First-principles data

When Mn4Co4Ge7 (I4/mmm) is calculated with r2SCAN, the total magnetic moment per atom is 0.00 Bohr magnetons per atom. When Ba3Ti6Ta2O21 (P63/mcm) is calculated with r2SCAN (remark: the magnetic order is undecided), the total magnetic moment per atom is 0.06 Bohr magnetons per atom. We ran r2SCAN+rVV10 on VAu5BeSb3 (Pmma) and found that its total magnetic moment per atom is 0.00 Bohr magnetons per atom. We ran r2SCAN+rVV10 on Ni2GaAlS5 (P-3m1) (remark: the magnetic order is undecided) and found that its total magnetic moment per atom is 0.22 Bohr magnetons per atom. We ran r2SCAN on VCrGe2 (Cm) and found that its total magnetic moment per atom is 0.00 Bohr magnetons per atom. When CaNb18O45 (C2/m) is calculated with r2SCAN, the total magnetic moment per atom is 0.00 Bohr magnetons per atom. We ran r2SCAN on CsBC2O6 (I-42d) and found that its total magnetic moment per atom is 0.00 Bohr magnetons per atom. When Li2NiP4O12 (Pnma) is calculated with HSE06 (remark: the magnetic order is undecided), the total magnetic moment per atom is 0.00 Bohr magnetons per atom. When WSi2O7 (P4bm) is calculated with r2SCAN+rVV10, the total magnetic moment per atom is 0.00 Bohr magnetons per atom. We ran r2SCAN on Y2Cu2MgS5 (Cmcm) and found that its total magnetic moment per atom is 0.00 Bohr magnetons per atom. We ran HSE06 on Al2SiO5 (Pmmn) and found that its total magnetic moment per atom is 0.00 Bohr magnetons per atom. We ran r2SCAN on Pt3Ge5 (Pm) and found that its total magnetic moment per atom is 0.00 Bohr magnetons per atom. We ran r2SCAN on KMnP (P6_3/mmc) and found that its total magnetic moment per atom is 0.00 Bohr magnetons per atom. When Li5Hg4PbSb3 (P-43m) is calculated with r2SCAN+rVV10, the total magnetic moment per atom is 0.00 Bohr magnetons per atom. When Cr2Mo2Te5 (P-1) is calculated with r2SCAN+rVV10 (remark: the magnetic order is undecided), the total magnetic moment per atom is 0.75 Bohr magnetons per atom. We ran r2SCAN+U on Cu5MnGa6O13 (P-6m2) and found that its total magnetic moment per atom is 0.00 Bohr magnetons per atom. We ran r2SCAN+rVV10 on PbAu2O5 (P1) and found that its total magnetic moment per atom is 0.00 Bohr magnetons per atom. We ran r2SCAN on SrCaFeNbO6 (C2/c) and found that its total magnetic moment per atom is 0.00 Bohr magnetons per atom. We ran r2SCAN on NaCr3Se5 (Cmcm) and found that its total magnetic moment per atom is 1.00 Bohr magnetons per atom. We ran r2SCAN on K2ReCl2F4 (R-3) (remark: the magnetic order is undecided) and found that its total magnetic moment per atom is 0.11 Bohr magnetons per atom. We ran r2SCAN on Co3RhSi2 (Pmn2_1) (remark: the magnetic order is undecided) and found that its total magnetic moment per atom is 0.50 Bohr magnetons per atom. We ran r2SCAN+rVV10 on MnAuNbS4 (P3m1) (remark: the magnetic order is undecided) and found that its total magnetic moment per atom is 0.12 Bohr magnetons per atom. We ran r2SCAN on Ba3YWAs5 (C2/c) and found that its total magnetic moment per atom is 0.00 Bohr magnetons per atom. When Mg2O (P-3m1) is calculated with r2SCAN, the total magnetic moment per atom is 0.00 Bohr magnetons per atom.